[r²SCAN (our DFT code, on VASP's structure, k points: 4)] substitutional tin impurity at the amorphous-Ti0.50Si0.50-on-Si contact (sample 10, atomic plane 1, Si site 2, first shell of 2 Ti and 2 Si): segregation energy from the bulk = -0.72 eV, shift of the electron barrier = 0.005 eV
[r²SCAN (our DFT code, unrelaxed, k points: 2)] As_Si defect at film site 9 of Si/a-Ti0.50Si0.50 interface sample 1 (coordination environment: 6 Ti, 3 Si): segregation energy from the bulk = -0.51 eV, shift of the electron barrier = 0.004 eV
[HSE06 + spin-orbit coupling] wide sample 3 of an amorphous Ti0.50Si0.50 contact on Si with Ga at interstitial site 1 of the film (neighbours: 2 Ti, 6 Si): segregation energy from the bulk = -0.4 eV, shift of the electron barrier = 0.021 eV
[HSE06 + spin-orbit coupling] sulfur impurity occupying germanium site 3 in plane 4, surrounded by 1 Ge and 3 Si, at an amorphous Ti0.33(Si,Ge)0.67 contact on Si0.5Ge0.5 (sample 4): segregation energy from the bulk = -0.57 eV, shift of the electron barrier = -0.296 eV
[r²SCAN (VASP, relaxed)] Se_Si defect at film site 13 of Si/a-Ti0.50Si0.50 interface sample 8 (coordination environment: 6 Ti, 1 Si): segregation energy from the bulk = -2.03 eV, shift of the electron barrier = 0.034 eV, volume added by the dopant = 3.34 Å³
[HSE06 (our DFT code, unrelaxed, k points: 2, spin orbit: False)] substitutional antimony impurity at the amorphous-Co0.50Si0.50-on-Si contact (sample 2, atomic plane 1, Si site 3, first shell of 4 Co and 2 Si): segregation energy from the bulk = -1.25 eV, shift of the electron barrier = -0.230 eV
[HSE06 + spin-orbit coupling] sample 2 of the contact of amorphous Mo0.33Si0.67 on silicon with Si replaced by Sn at plane 4, site 1 (4 Si neighbours): segregation energy from the bulk = 0.01 eV, shift of the electron barrier = -0.165 eV
[HSE06 (VASP, unrelaxed)] sample 22 of the contact of amorphous Ti0.50Si0.50 on silicon with Si replaced by B at plane 3, site 2 (4 Si neighbours): segregation energy from the bulk = -0.6 eV, shift of the electron barrier = 0.792 eV
[HSE06 + spin-orbit coupling] substitutional P on Si site 1 (2 Ge and 2 Si neighbors) in layer 3 of the a-Ti0.50(Si,Ge)0.50/Si0.5Ge0.5 interface (sample 12): segregation energy from the bulk = -0.84 eV, shift of the electron barrier = -0.893 eV
[r²SCAN (our DFT code, on VASP's structure)] sample 4 of the contact of amorphous Ti0.33Si0.67 on silicon with Si replaced by In at plane 2, site 2 (4 Si neighbours): segregation energy from the bulk = -0.69 eV, shift of the electron barrier = 0.286 eV
[r²SCAN (VASP, unrelaxed, k points: 4, spin orbit: False)] indium impurity occupying germanium site 3 in plane 5, surrounded by 2 Ge and 2 Si, at an amorphous Ti0.50(Si,Ge)0.50 contact on Si0.5Ge0.5 (sample 10): segregation energy from the bulk = -0.41 eV, shift of the electron barrier = 0.735 eV
[HSE06 + spin-orbit coupling] Al for Si in plane 1 (site 2, with 3 Co and 4 Si as neighbours) at a contact of amorphous Co0.50Si0.50 on Si, sample 1: segregation energy from the bulk = -1.08 eV, shift of the electron barrier = 0.02 eV
[r²SCAN (VASP, unrelaxed)] sample 2 of the contact of amorphous Pt0.50Si0.50 on silicon with Si replaced by P at plane 2, site 4 (4 Si neighbours): segregation energy from the bulk = -0.82 eV, shift of the electron barrier = -0.465 eV
[HSE06 + spin-orbit coupling] Sb for Si in plane 1 (site 2, with 2 Mo and 3 Si as neighbours) at a contact of amorphous Mo0.33Si0.67 on Si, sample 1: segregation energy from the bulk = -0.7 eV, shift of the electron barrier = 0.009 eV
[r²SCAN (our DFT code, on VASP's structure)] sample 3 of the contact of amorphous Ti0.33Si0.67 on silicon with Si replaced by P at plane 4, site 1 (4 Si neighbours): segregation energy from the bulk = -0.43 eV, shift of the electron barrier = -0.930 eV
[r²SCAN (VASP, relaxed)] gallium substituted for silicon at site 1 (next to 2 Ge and 2 Si) in atomic plane 2 of wide sample 7 of an amorphous Ti0.50(Si,Ge)0.50 contact on Si0.5Ge0.5: segregation energy from the bulk = -0.64 eV, shift of the electron barrier = 0.140 eV, volume added by the dopant = 0.142 Å³
[r²SCAN (VASP, relaxed, k points: 4)] arsenic impurity occupying germanium site 3 in plane 5, surrounded by 2 Ge and 2 Si, at an amorphous Ti0.50(Si,Ge)0.50 contact on Si0.5Ge0.5 (sample 22): segregation energy from the bulk = -0.34 eV, shift of the electron barrier = -0.733 eV, volume added by the dopant = 0.694 Å³
[HSE06 + spin-orbit coupling] substitutional tin impurity at the Si0.5Ge0.5/amorphous Ni0.50(Si,Ge)0.50 junction (sample 2, atomic plane 1, germanium site 3, adjacent to 1 nickel, 1 germanium and 2 silicon atoms): segregation energy from the bulk = -0.17 eV, shift of the electron barrier = -0.04 eV
[r²SCAN (VASP, unrelaxed)] sample 4 of the contact of amorphous Ni0.50Si0.50 on silicon with Si replaced by Sb at plane 3, site 3 (4 Si neighbours): segregation energy from the bulk = -0.77 eV, shift of the electron barrier = -0.791 eV
[HSE06 + spin-orbit coupling] substitutional Al on Si site 20, coordinated by 6 Ti and 4 Si, on the film side of the interface between Si and amorphous Ti0.50Si0.50 (wide sample 3): segregation energy from the bulk = -1.14 eV, shift of the electron barrier = 0.008 eV
[r²SCAN (VASP, relaxed, k points: 4, spin orbit: False)] sample 4 of the contact of amorphous Pt0.50Si0.50 on silicon with Si replaced by Sb at plane 2, site 1 (4 Si neighbours): segregation energy from the bulk = -0.98 eV, shift of the electron barrier = -0.376 eV, volume added by the dopant = 7.98 Å³
[HSE06 (our DFT code, unrelaxed)] B for Ge in plane 3 (site 3, with 2 Ge and 2 Si as neighbours) at a contact of amorphous Ti0.50(Si,Ge)0.50 on Si0.5Ge0.5, sample 3: segregation energy from the bulk = -0.2 eV, shift of the electron barrier = 0.509 eV
[r²SCAN (VASP, relaxed, k points: 4, spin orbit: False)] substitutional antimony impurity at the Si0.5Ge0.5/amorphous Ti0.33(Si,Ge)0.67 junction (sample 4, atomic plane 3, germanium site 4, adjacent to 1 titanium, 1 germanium and 3 silicon atoms): segregation energy from the bulk = -0.33 eV, shift of the electron barrier = -0.350 eV, volume added by the dopant = 6.03 Å³
[HSE06 (VASP, unrelaxed, k points: 2)] substitutional P on Si site 1 (4 Si neighbors) in layer 4 of the a-Ni0.50(Si,Ge)0.50/Si0.5Ge0.5 contact (sample 3): segregation energy from the bulk = -0.62 eV, shift of the electron barrier = -0.653 eV
[r²SCAN (our DFT code, on VASP's structure)] sample 3 of the contact of amorphous Ni0.50Si0.50 on silicon with Si replaced by P at plane 2, site 1 (4 Si neighbours): segregation energy from the bulk = -0.99 eV, shift of the electron barrier = -0.561 eV
[r²SCAN (our DFT code, on VASP's structure, k points: 4)] B for Ge in plane 2 (site 2, with 4 Ge as neighbours) at a contact of amorphous Ti0.50Ge0.50 on Ge, sample 1: segregation energy from the bulk = 0.2 eV, shift of the electron barrier = 0.195 eV
[r²SCAN (VASP, relaxed)] substitutional Sn on Si site 2 (4 Si neighbors) in layer 4 of the a-Ti0.33(Si,Ge)0.67/Si0.5Ge0.5 contact (sample 3): segregation energy from the bulk = 0.11 eV, shift of the electron barrier = -0.025 eV, volume added by the dopant = 7.59 Å³
[HSE06 + spin-orbit coupling] P_Si defect at film site 2 of Si/a-Co0.50Si0.50 interface sample 1 (coordination environment: 4 Co, 2 Si): segregation energy from the bulk = -0.6 eV, shift of the electron barrier = 0.01 eV
[HSE06 + spin-orbit coupling] C in a film-side void at the a-Ti0.50Si0.50/Si interface (sample 4, site 2, neighbors: 1 Ti): segregation energy from the bulk = -1.07 eV, shift of the electron barrier = 0.260 eV
[HSE06 + spin-orbit coupling] selenium dopant replacing silicon at site 3 of plane 2, next to 1 Ti, 2 Ge and 2 Si atoms, at the interface between Si0.5Ge0.5 and amorphous Ti0.62(Si,Ge)0.38 (sample 2): segregation energy from the bulk = -1.91 eV, shift of the electron barrier = -0.199 eV
[HSE06 + spin-orbit coupling] sample 4 of the contact of amorphous Mo0.33Si0.67 on silicon with Si replaced by As at plane 2, site 1 (4 Si neighbours): segregation energy from the bulk = -0.89 eV, shift of the electron barrier = -0.372 eV
[HSE06 (VASP, unrelaxed)] substitutional Al on Si site 1 (1 Ge and 3 Si neighbors) in layer 5 of the a-Ti0.33(Si,Ge)0.67/Si0.5Ge0.5 interface (sample 4): segregation energy from the bulk = -0.4 eV, shift of the electron barrier = 1.12 eV